Computed values

Compound & Case & Method & Remark & Result \\
\hline
aqueous cleavage of the Si-O bond of Si(OH)3-OAl(OH)3⁻ (a cluster model of a silicate of Al) by H3PO4 & 3 additional explicit H₂O, etchant at 1 mol L⁻¹, associative reaction path & PBE0-D3(BJ)/SMD//B3LYP-D4 & this method missed its lab check; includes the metal's uptake of water; the metal may hold too few waters; forms with a further bridge, which can be much lower, were left out & ΔG of the product complex vs. separated reactants (25 °C) -15.5 kJ/mol \\
free pair of neutral yttrium atoms & lowest-energy electronic solution found, interaction potential in units of the bare nucleus–nucleus Coulomb energy & scalar-relativistic r2SCAN & not checked against measurements & Coulomb screening function at an internuclear distance of 1.3 Å 0.00356; Coulomb screening function at an internuclear distance of 1.4 Å 0.00255; Coulomb screening function at an internuclear distance of 1.5 Å 0.00181; Coulomb screening function at an internuclear distance of 1.6 Å 0.00127; Coulomb screening function at an internuclear distance of 1.8 Å 0.000581; Coulomb screening function at an internuclear distance of 2 Å 0.000205 \\